Formula & Symmetry & System & Functional & Remark & Result \\
\hline
TiRu$_{2}$Al$_{5}$ & Cm & - & TM & - & density of states within about 0.2 eV of the Fermi energy 0.579 states/eV per atom \\
Fe$_{3}$GeO$_{4}$ & I$\bar{4}$2m & P = 3 GPa & hybrid DFT (HSE06) & not the ground state & density of states within about 0.2 eV of the Fermi energy 0.150 states/eV per atom; spin polarisation near the Fermi level -100 %; maximum local spin moment 3.759 μ_B \\
V2Fe & P-3m1 & - & hybrid DFT (HSE06) & - & density of states within about 0.2 eV of the Fermi energy 0.229 states/eV per atom \\
MgCuZn$_{2}$Se$_{4}$ & I$\bar{4}$2m & - & TASK & - & density of states within about 0.2 eV of the Fermi energy 0.687 states/eV per atom \\
URuIn$_{5}$ & P4/mmm & - & LDA (VWN) & not the ground state & density of states within about 0.2 eV of the Fermi energy 1.325 states/eV per atom; spin polarisation near the Fermi level 53.46 %; maximum local spin moment 1.957 μ_B \\
Lu$_{5}$SbBi$_{4}$ & I4/m & in the unit cell of Y$_{5}$SbBi$_{4}$ & DFT (PBEsol) & - & density of states within about 0.2 eV of the Fermi energy 0.158 states/eV per atom \\
Co$_{3}$CuAl$_{6}$ & P3m1 & - & DFT (r2SCAN) & - & density of states within about 0.2 eV of the Fermi energy 0.618 states/eV per atom \\
ZrVS$_{3}$Se & Pm & +1.5% uniaxial strain parallel to [010] & rVV10 & - & density of states within about 0.2 eV of the Fermi energy 0.536 states/eV per atom; spin polarisation near the Fermi level 90.08 %; maximum local spin moment 1.084 μ_B; E$_{strain}$ 1.462 meV per atom; uniaxial stress (tension positive) 1.280 GPa \\
Hf$_{2}$TaWC$_{4}$ & C2/m & - & DFT (r2SCAN) & - & density of states within about 0.2 eV of the Fermi energy 0.302 states/eV per atom \\
ZrPd$_{2}$Cu & I4/mmm & biaxial ε$_{∥}$ = -1.5%, (110) plane & DFT (PBEsol) & - & density of states within about 0.2 eV of the Fermi energy 0.383 states/eV per atom; ⟨v$_{F}$⟩ 5.234 10⁵ m/s; E$_{strain}$ 7.700 meV per atom; mean biaxial stress (tension positive) -5.391 GPa \\
Ta$_{2}$W$_{2}$Co & I4/mmm & - & r2SCAN+rVV10 & not the ground state & density of states within about 0.2 eV of the Fermi energy 0.471 states/eV per atom; spin polarisation near the Fermi level 45.25 %; maximum local spin moment 1.677 μ_B \\
SnPbAs$_{2}$ & R3m & - & BEEF-vdW & - & density of states within about 0.2 eV of the Fermi energy 0.537 states/eV per atom; ⟨v$_{F}$⟩ 6.459 10⁵ m/s \\
NbW$_{2}$S$_{5}$Se & P3m1 & - & rev-vdW-DF2 & - & density of states within about 0.2 eV of the Fermi energy 0.469 states/eV per atom \\
Nb$_{5}$Mo & P$\bar{3}$m1 & - & DFT (r2SCAN) & - & density of states within about 0.2 eV of the Fermi energy 1.209 states/eV per atom; G$_{H}$ 23.72 GPa; Hill Young's modulus E$_{H}$ 68.28 GPa; elastic modulus C$_{11}$ 215.3 GPa; elastic modulus C$_{12}$ 167.9 GPa; elastic modulus C$_{13}$ 180.3 GPa \\
Ni2MnGa & I4/mmm & at 15 GPa & PBEsol+SOC & doubtful: the average over energy may be far from the value at the Fermi level itself, and can even change the other way & density of states within about 0.2 eV of the Fermi energy 0.512 states/eV per atom \\
lanthanum monogermanide & P6$_{3}$/mmc & starting prototype: NiAs & DFT (PBEsol) & - & density of states within about 0.2 eV of the Fermi energy 1.171 states/eV per atom; energy difference ΔE with respect to the Cmcm phase 432.0 meV per atom \\